{"formula": "TaNb4VN6", "sg": "R3, no. 146", "case": "Fe(V), 1 in every 4 substituted", "xc": "MACE-MPA-0 (machine-learned potential)", "energy of substitution [eV]": 1.92}
{"formula": "scheelite hafnium germanate", "case": "Br(O), 1 in every 16 substituted", "xc": "DFT-LDA", "remark": "doubtful: it includes the strain energy of another functional's geometry", "energy of substitution [eV]": 7.02}
{"formula": "ordered Sr0.5Ca0.5Bi3", "sg": "P4/mmm, no. 123", "case": "Ba(Sr), 1 in every 4 substituted", "xc": "r²SCAN+rVV10", "energy of substitution [eV]": -0.25}
{"formula": "In3PAsSb", "sg": "Pm, no. 6", "case": "Te(As) (site 1 of 2), 1 in every 4 substituted", "xc": "GGA-PBEsol", "remark": "doubtful", "energy of substitution [eV]": 0.24}
{"formula": "Pt2Al3", "sg": "P-3m1, no. 164", "case": "In(Al) (6-fold site), 1 in every 27 substituted", "xc": "r²SCAN", "remark": "doubtful", "energy of substitution [eV]": 1.45}
{"formula": "MgLaPt", "sg": "P4/nmm, no. 129", "case": "Au(Pt), 1 in every 8 substituted", "xc": "GGA-PBEsol", "energy of substitution [eV]": 0.69}
{"formula": "gamma2-Mn5Al8", "case": "W(Mn) (next to 7 Al and 5 Mn), 1 in every 10 substituted", "xc": "MS-B86bl", "remark": "doubtful: it includes the strain energy of another functional's geometry", "energy of substitution [eV]": 0.39}
{"formula": "tantalum phosphide (TaP)", "sg": "I41md, no. 109", "case": "Te(P), 1 in every 18 substituted", "xc": "GGA-PBEsol", "energy of substitution [eV]": 2.74}
{"formula": "ScZrPd4Ga2", "sg": "P-6m2, no. 187", "case": "Au(Pd) (next to 3 Ga, 4 Pd, 3 Sc and 1 Zr), 1 in every 16 substituted", "xc": "GGA-PBEsol", "energy of substitution [eV]": 0.34}
{"formula": "Ni2CuAl3", "sg": "P4/mmm, no. 123", "case": "Mn(Cu), 1 in every 4 substituted", "xc": "r²SCAN", "energy of substitution [eV]": 0.29}
{"formula": "Sr2AuZn5", "sg": "P21/m, no. 11", "case": "Pd(Au), 1 in every 4 substituted", "xc": "r²SCAN", "energy of substitution [eV]": 0.27}
{"formula": "MgLaNi2P2", "sg": "P-3m1, no. 164", "case": "Li(Mg), 1 in every 4 substituted", "xc": "MACE-MPA-0 (machine-learned potential)", "energy of substitution [eV]": -0.11}
{"formula": "MgRhPdZn", "sg": "F-43m, no. 216", "case": "In(Mg), 1 in every 8 substituted", "xc": "BEEF-vdW", "remark": "doubtful", "energy of substitution [eV]": 0.32}
{"formula": "LuCo3B2", "sg": "P6/mmm, no. 191", "case": "Sc(Lu), 1 in every 6 substituted", "xc": "HSE", "energy of substitution [eV]": -0.26}
{"formula": "K4BeAs2", "sg": "R-3m, no. 166", "case": "Te(As), 1 in every 8 substituted", "xc": "optPBE-vdW", "remark": "doubtful: it includes the strain energy of another functional's geometry", "energy of substitution [eV]": -0.01}
{"formula": "La3Mn2Sb3O14", "sg": "R-3m, no. 166", "case": "Fe(Mn) (8-fold site), 1 in every 4 substituted", "xc": "r²SCAN", "remark": "doubtful: the run may have ended in a false, metastable or unconverged electronic or spin state", "energy of substitution [eV]": 2.07}
{"formula": "CaPdSi", "sg": "P21/c, no. 14", "case": "Pt(Pd), 1 in every 8 substituted", "xc": "GGA-PBEsol", "energy of substitution [eV]": -0.52}
{"formula": "SrCaAuN", "sg": "P21/m, no. 11", "case": "Mg(Ca), 1 in every 8 substituted", "xc": "GGA-PBEsol", "energy of substitution [eV]": 0.49}
{"formula": "SrZnF5", "sg": "C2/c, no. 15", "case": "K(Sr), 1 in every 4 substituted", "xc": "HSE", "remark": "doubtful: it includes the strain energy of another functional's geometry", "energy of substitution [eV]": 7.57}
{"formula": "YbHg2", "sg": "P6/mmm", "case": "Ta substituting for Yb, 1 in 12", "xc": "r²SCAN", "remark": "doubtful", "energy of substitution [eV]": 4.06}
{"formula": "In2AlP3", "sg": "C2221, no. 20", "case": "Hg(In) (site 1 of 2), 1 in every 8 substituted", "xc": "r²SCAN+rVV10", "remark": "doubtful: it includes the strain energy of another functional's geometry", "energy of substitution [eV]": 1.88}
{"formula": "Sc2NO", "sg": "R-3m, no. 166", "case": "W(Sc), 1 in every 26 substituted", "xc": "GGA-PBEsol", "energy of substitution [eV]": 4.34}
{"formula": "rhombohedral antimony", "case": "Au(Sb), 1 in every 32 substituted", "xc": "HSE", "energy of substitution [eV]": 0.70}
{"formula": "Ti2W3C2N3", "sg": "P3m1, no. 156", "case": "F(C) (next to 6 W), 1 in every 8 substituted", "xc": "HSE", "remark": "doubtful: it includes the strain energy of another functional's geometry", "energy of substitution [eV]": 3.51}
{"formula": "SrMn2Sb2", "sg": "P-3m1, no. 164", "case": "Ge(Sb), 1 in every 12 substituted", "xc": "r²SCAN", "energy of substitution [eV]": 0.98}
{"formula": "SrPd4Si", "sg": "Pmma, no. 51", "case": "Y(Sr), 1 in every 4 substituted", "xc": "r²SCAN+SOC", "energy of substitution [eV]": -0.92}
{"formula": "kotulskite (PdTe)", "sg": "P63/mmc", "case": "I substituting for Te, 1 in 16", "xc": "GGA-PBEsol", "energy of substitution [eV]": 0.43}
{"formula": "Ti2Ag", "sg": "I4/mmm, no. 139", "case": "Ta(Ag), 1 in every 9 substituted", "xc": "r²SCAN", "energy of substitution [eV]": 1.12}
{"formula": "CaScAu4", "sg": "P4/mmm", "case": "Li substituting for Au (next to 5 Au, 4 Ca and 1 Sc), 1 in 16", "xc": "GGA-PBEsol", "energy of substitution [eV]": 0.34}
{"formula": "Pd6CuIn", "sg": "P4/mmm, no. 123", "case": "Ag(Pd) (next to 2 Cu, 2 In and 8 Pd), 1 in every 24 substituted", "xc": "r²SCAN", "energy of substitution [eV]": 0.18}
{"formula": "ordered LaIn0.5Ga0.5", "sg": "P4/mmm, no. 123", "case": "Sn(Ga), 1 in every 8 substituted", "xc": "r²SCAN+SOC", "remark": "doubtful: it includes the strain energy of another functional's geometry", "energy of substitution [eV]": -0.25}
{"formula": "cubic tin telluride", "case": "Hf(Sn), 1 in every 16 substituted", "xc": "r²SCAN+rVV10", "energy of substitution [eV]": 0.42}